We ran r2SCAN+rVV10 on amorphous Nb-Ti-Zr-O (cation ratio Nb:Ti:Zr = 62:23:15) (remark: a learned potential made the glass; this method failed its lab check; its conductivities tend to be low) and found that its thermal conductivity (Allen-Feldman, 300 K) is 0.882 W m⁻¹ K⁻¹ and its thermal diffusivity α at 300 K is 0.386 mm²/s. We ran r2SCAN+rVV10 on amorphous Si63La37 oxynitride with 22% N (remark: a learned potential made the glass; this method failed its lab check; its conductivities tend to be low) and found that its thermal conductivity (Allen-Feldman, 300 K) is 0.680 W m⁻¹ K⁻¹ and its thermal diffusivity α at 300 K is 0.339 mm²/s. When amorphous Ga-Sn-Zn-O (cation ratio Ga:Sn:Zn = 39:34:27) is calculated with r2SCAN+rVV10 (remark: a learned potential made the glass; this method failed its lab check; its conductivities tend to be low), the thermal conductivity (Allen-Feldman, 300 K) is 0.859 W m⁻¹ K⁻¹ and the thermal diffusivity α at 300 K is 0.326 mm²/s. We ran r2SCAN+rVV10 on amorphous Al₄₁.₇Mg₄.₆O₂₆.₉N₂₆.₉ (remark: a learned potential made the glass; this method failed its lab check; its conductivities tend to be low) and found that its thermal conductivity (Allen-Feldman, 300 K) is 1.50 W m⁻¹ K⁻¹ and its thermal diffusivity α at 300 K is 0.637 mm²/s. When amorphous Si₁₉.₈Al₁₈.₃O₅₂.₁N₉.₉ is calculated with r2SCAN+rVV10 (remark: a learned potential made the glass; this method failed its lab check; its conductivities tend to be low), the thermal conductivity (Allen-Feldman, 300 K) is 1.15 W m⁻¹ K⁻¹ and the thermal diffusivity α at 300 K is 0.544 mm²/s. We ran r2SCAN+rVV10 on amorphous silver-germanium-tellurium-selenium (18 at.% Ag, 27 at.% Ge, 30 at.% Te and 25 at.% Se) (remark: a learned potential made the glass; this method failed its lab check; its conductivities tend to be low) and found that its thermal conductivity (Allen-Feldman, 300 K) is 0.171 W m⁻¹ K⁻¹ and its thermal diffusivity α at 300 K is 0.118 mm²/s. When amorphous Si-B-P-O (cation ratio Si:B:P = 52:29:19) is calculated with r2SCAN+rVV10 (remark: a learned potential made the glass; this method failed its lab check; its conductivities tend to be low), the thermal conductivity (Allen-Feldman, 300 K) is 0.767 W m⁻¹ K⁻¹ and the thermal diffusivity α at 300 K is 0.449 mm²/s. We ran r2SCAN+rVV10 on amorphous arsenic-selenium-sulfur (43 at.% As, 17 at.% Se and 40 at.% S) (remark: a learned potential made the glass; this method failed its lab check; its conductivities tend to be low) and found that its thermal conductivity (Allen-Feldman, 300 K) is 0.165 W m⁻¹ K⁻¹ and its thermal diffusivity α at 300 K is 0.117 mm²/s. We ran r2SCAN+rVV10 on amorphous (Al₀.₆B₀.₄)₂O₃ (remark: a learned potential made the glass; this method failed its lab check; its conductivities tend to be low) and found that its thermal conductivity (Allen-Feldman, 300 K) is 1.04 W m⁻¹ K⁻¹ and its thermal diffusivity α at 300 K is 0.475 mm²/s. We ran r2SCAN+rVV10 on amorphous Hf70Y22Sr8 oxide (remark: a learned potential made the glass; this method failed its lab check; its conductivities tend to be low) and found that its thermal conductivity (Allen-Feldman, 300 K) is 0.807 W m⁻¹ K⁻¹ and its thermal diffusivity α at 300 K is 0.328 mm²/s. We ran r2SCAN+rVV10 on amorphous antimony-selenium (24 at.% Sb and 76 at.% Se) (remark: a learned potential made the glass; this method failed its lab check; its conductivities tend to be low) and found that its thermal conductivity (Allen-Feldman, 300 K) is 0.142 W m⁻¹ K⁻¹ and its thermal diffusivity α at 300 K is 0.109 mm²/s. We ran r2SCAN+rVV10 on amorphous SiB (density 2.318 g/cm³) (remark: a learned potential made the glass; this method failed its lab check; its conductivities tend to be low) and found that its thermal conductivity (Allen-Feldman, 300 K) is 0.755 W m⁻¹ K⁻¹ and its thermal diffusivity α at 300 K is 0.375 mm²/s. We ran r2SCAN+rVV10 on amorphous arsenic-tellurium-selenium (13 at.% As, 63 at.% Te and 24 at.% Se) (remark: a learned potential made the glass; this method failed its lab check; its conductivities tend to be low) and found that its thermal conductivity (Allen-Feldman, 300 K) is 0.136 W m⁻¹ K⁻¹ and its thermal diffusivity α at 300 K is 0.115 mm²/s. When amorphous arsenic-tellurium-selenium (37 at.% As, 17 at.% Te and 46 at.% Se) is calculated with r2SCAN+rVV10 (remark: a learned potential made the glass; this method failed its lab check; its conductivities tend to be low), the thermal conductivity (Allen-Feldman, 300 K) is 0.143 W m⁻¹ K⁻¹ and the thermal diffusivity α at 300 K is 0.109 mm²/s. When amorphous silicon-arsenic-selenium (45 at.% Si, 25 at.% As and 30 at.% Se) is calculated with r2SCAN+rVV10 (remark: a learned potential made the glass; this method failed its lab check; its conductivities tend to be low), the thermal conductivity (Allen-Feldman, 300 K) is 0.220 W m⁻¹ K⁻¹ and the thermal diffusivity α at 300 K is 0.155 mm²/s. We ran r2SCAN+rVV10 on amorphous Al85Sc15 oxynitride with 50% N (remark: a learned potential made the glass; this method failed its lab check; its conductivities tend to be low) and found that its thermal conductivity (Allen-Feldman, 300 K) is 1.40 W m⁻¹ K⁻¹ and its thermal diffusivity α at 300 K is 0.601 mm²/s. When amorphous Sn-Zn-Ge-O (cation ratio Sn:Zn:Ge = 74:17:9) is calculated with r2SCAN+rVV10 (remark: a learned potential made the glass; this method failed its lab check; its conductivities tend to be low), the thermal conductivity (Allen-Feldman, 300 K) is 0.777 W m⁻¹ K⁻¹ and the thermal diffusivity α at 300 K is 0.315 mm²/s. When amorphous arsenic-antimony-selenium (18 at.% As, 24 at.% Sb and 58 at.% Se) is calculated with r2SCAN+rVV10 (remark: a learned potential made the glass; this method failed its lab check; its conductivities tend to be low), the thermal conductivity (Allen-Feldman, 300 K) is 0.157 W m⁻¹ K⁻¹ and the thermal diffusivity α at 300 K is 0.119 mm²/s. When amorphous Ti-Si-Nb-O (cation ratio Ti:Si:Nb = 47:31:22) is calculated with r2SCAN+rVV10 (remark: a learned potential made the glass; this method failed its lab check; its conductivities tend to be low), the thermal conductivity (Allen-Feldman, 300 K) is 0.895 W m⁻¹ K⁻¹ and the thermal diffusivity α at 300 K is 0.420 mm²/s. We ran r2SCAN+rVV10 on amorphous Hf-La-Sr-O (cation ratio Hf:La:Sr = 59:32:9) (remark: a learned potential made the glass; this method failed its lab check; its conductivities tend to be low) and found that its thermal conductivity (Allen-Feldman, 300 K) is 0.741 W m⁻¹ K⁻¹ and its thermal diffusivity α at 300 K is 0.323 mm²/s. We ran r2SCAN+rVV10 on amorphous Nb71Bi29 oxide (remark: a learned potential made the glass; this method failed its lab check; its conductivities tend to be low) and found that its thermal conductivity (Allen-Feldman, 300 K) is 0.641 W m⁻¹ K⁻¹ and its thermal diffusivity α at 300 K is 0.307 mm²/s. We ran r2SCAN+rVV10 on amorphous La₂Hf₂O₇ (remark: a learned potential made the glass; this method failed its lab check; its conductivities tend to be low) and found that its thermal conductivity (Allen-Feldman, 300 K) is 0.761 W m⁻¹ K⁻¹ and its thermal diffusivity α at 300 K is 0.332 mm²/s. We ran r2SCAN+rVV10 on amorphous germanium-antimony-tellurium-sulfur (34 at.% Ge, 13 at.% Sb, 23 at.% Te and 30 at.% S) (remark: a learned potential made the glass; this method failed its lab check; its conductivities tend to be low) and found that its thermal conductivity (Allen-Feldman, 300 K) is 0.179 W m⁻¹ K⁻¹ and its thermal diffusivity α at 300 K is 0.129 mm²/s. We ran r2SCAN+rVV10 on amorphous Al64P25B11 oxide (remark: a learned potential made the glass; this method failed its lab check; its conductivities tend to be low) and found that its thermal conductivity (Allen-Feldman, 300 K) is 1.00 W m⁻¹ K⁻¹ and its thermal diffusivity α at 300 K is 0.465 mm²/s.